compound & space group & case & theory & remark & result & lab value \\
\hline
Sc2O3 & C2/m, No. 12 & [001], [010] shear strain component = +2.4% & hybrid DFT (HSE06) & - & calculated minimum direct band gap 5.712 eV & unstrained Sc2O3 (Ia-3): band gap = 6.0 eV (approximate) \\
CdCl2 & - & nanosheet & r2SCAN+D3(BJ) & - & calculated minimum direct band gap 4.689 eV & - \\
HfTa5Si4 & P4/m & - & DFT (r2SCAN) & - & volume 16 Å³/atom & - \\
Ga2Ni2ScSr & P-3m1, No. 164 & - & DFT (PBEsol) & - & B_0 73 GPa & - \\
FeAlO3 & R3c, No. 161 & - & DFT (r2SCAN) & not the ground state; doubtful: it includes the strain energy of another functional's geometry & heat of formation -2.4 eV per atom & - \\
AgCa2 & P-62m, No. 189 & - & DFT (r2SCAN) & - & ρ_calc 3.391 g/cm3; average distance from each atom to its closest neighbor 3.207 Å; lattice parameter a 8.267 Å; unit cell dimension c 4.667 Å; minimum distance from Ag to any other atom 3.118 Å & - \\
NiPtRhFe & Pmmm, No. 47 & - & OFR2 & - & N(E) within ~0.2 eV of E_F 0.672 states/eV per atom; mean carrier speed at the Fermi energy 3.794 10⁵ m/s; electron spin polarization in an energy window around E_F 3.46 %; largest on-site spin moment 3.128 μB & - \\
SrBaO2 & P-6m2, No. 187 & - & DFT (PBEsol) & - & frequency of the lowest Γ-point optical mode (negative values denote imaginary frequencies) 98.43 1/cm; mean electronic dielectric constant ε_∞ 4.372; orientationally averaged refractive index in the long-wavelength limit 2.091; birefringence n_∥ − n_⊥ relative to the optic axis 0.045 & - \\
SnReMo2S8 & Amm2, No. 38 & - & rVV10 & - & lattice parameter a 12.09 Å; lattice parameter b 6.719 Å; unit cell dimension c 11.73 Å; ρ_calc 5.250 g/cm3; average distance from each atom to its closest neighbor 2.456 Å & - \\
Nb2Li2SeTe3 & P3m1, No. 156 & pressurized to 4 GPa & DFT (r2SCAN) & - & calculated minimum direct band gap 0.881 eV & - \\
Cu2NiO2 & C2/c & spins parallel & DFT (r2SCAN) & - & largest on-site spin moment 1.528 μB & - \\
AlNaCs2I6 & P-3m1, No. 164 & - & hybrid DFT (HSE06) & - & calculated band gap E_g 2.8 eV & - \\